Calculated properties

compound	space group	functional	E_g,dir − E_g (HSE06+SOC) [eV]	decrease in the HSE06 bandgap on including SOC [eV]
chalcopyrite zinc germanium arsenide	-	HSE06 with spin-orbit coupling	0.00	0.09
MgHg2Te3	Cc	HSE06 with spin-orbit coupling	0.00	0.29
CuInSnSe4	I-4	HSE06 with spin-orbit coupling	0.00	0.11
As₂SO₆	P2₁2₁2, #18	HSE06 with spin-orbit coupling	0.24	0.04